According to DFT (PBE), thenardite (Na2O4S) [Fddd] has a computed widest gap near the Fermi level of 4.954 eV and a computed gap between filled and empty levels of 4.954 eV. According to DFT (r2SCAN), Ge(Al) (next to 2 Ag, 6 Al and 4 Cu) in AgAl2Cu [P2/m] (doped with 6.25% germanium, biaxially strained by +2.4% in the ordered crystal's own (001) plane) has a density of states within about 0.4 eV of the Fermi level of 0.307 states/eV per atom. According to DFT (PBEsol), neutral Vac(Al) (site 2 of 3) in Al3Ga2InN6 [Pm] (pure-element reservoirs, 24-atom supercell) has a formation energy of 9.0 eV. According to DFT (LDA), BCT-OZn(100) (11.1 Å slab) has a surface energy of 0.8 J/m2. At the DFT (LDA) level, Hf(Ti) in MoN2Ti [P-3m1] (on 1 of 9 sublattice sites) shows a density of states within about 0.4 eV of the Fermi level of 0.340 states/eV per atom. According to DFT (r2SCAN), BaGe3 [R-3m] has a volume of 25 Å³/atom. According to DFT (r2SCAN), Se(P) in B2NP [P-4m2] (on 1 of 8 sublattice sites) has a substitution energy of 2.9 eV. At the DFT (PBE) level, N(O) (site 2 of 4) in Lu2NbO8Ta [P2] (on 1 of 16 sublattice sites) shows a lattice constant a of 5.060 Å, a lattice constant b of 5.470 Å, a lattice constant c of 5.338 Å, a mean distance from the doped site to its nearest neighbour of 2.003 Å and a change in volume per atom of 0.038 %. According to LAK, ordered PbS0.5Se0.5(11-20) [R-3m] (8.5 Å slab) has an ionization potential of 4.8 eV. According to DFT (PBE), neutral Vac(Pd) in Ga6LaPd [P4/mmm] (supercell of 32 atoms) has a density of states within about 0.4 eV of the Fermi level of 0.339 states/eV per atom. According to DFT (PBEsol), CTaTi(11-20) [R3m] (4.6 Å slab) has a surface energy of 3.4 J/m2. According to DFT (PBE), neutral S(Se) in SSeSn [Imma] (pure-element reservoirs, 24-atom supercell) has a formation energy of 0.0 eV.